Simulation summary

compound  symmetry  functional  effective mass of electrons [m_e]
orthorhombic ScTaRh2Bi2  Pmn2_1, no. 31  r2SCAN  0.94